## ordered Zr0.75Hf0.25Se0.5Te1.5 in P2/m, (010)-plane biaxial strain: +2.4%
r2SCAN+rVV10 results
longest distance from Te to its first shell of neighbours: 2.936 Å
strain normal to the (010) plane: -0.667 %